With r²SCAN, we obtain for Pt2InSe3 [P-3m1] an ε2 at 3 eV excluding the intraband (Drude) term of 16 and an ε2 at 5 eV excluding the intraband (Drude) term of 7.4.
Calculations on In2Ga2Ge [P4/mbm] with r²SCAN yield an ε2 at 3 eV excluding the intraband (Drude) term of 8.4 and an ε2 at 5 eV excluding the intraband (Drude) term of 2.0.